First-principles data

compound & symmetry & system & functional & remark & log10 of the equilibrium concentration of dissolved P in atoms per host atom at 100 °C & log10 of the equilibrium concentration of dissolved P in atoms per host atom at 400 °C & log10 of the equilibrium concentration of dissolved P in atoms per host atom at 800 °C \\
\hline
CoSi & P2$_1$3, No. 198 & interstitial phosphorus atom (P$_{\mathrm{i}}$), kick-out configuration with P on the Si site, in equilibrium with 1 bar P2, provided no compound precipitates & RPBE on rescaled r²SCAN geometries & not checked against measurements & -67.6 & -39.5 & -26.5 \\
Mo$_3$Si & Pm$\bar{3}$n, No. 223 & interstitial phosphorus atom (P$_{\mathrm{i}}$), p(P2) = 1 bar, compound formation neglected & r²SCAN+rVV10 on rescaled r²SCAN geometries & not checked against measurements & -63.7 & -37.1 & -24.7 \\